Computed values

DFT (r2SCAN) gives Si4C3Ge [P-43m] (at 6 GPa) (remark: metallic, and in good metals electrons carry most of the heat; the lattice part leaves out scattering by electrons, so may be too high) a frequency of the lowest Γ-point optical mode (negative values denote imaginary frequencies) of 213.4 1/cm, a direction-averaged lattice contribution to the thermal conductivity at 300 K of 82.49 W/m·K and a mean phonon thermal conductivity κ_ph at 300 K, excluding phonon-isotope scattering of 97.36 W/m·K.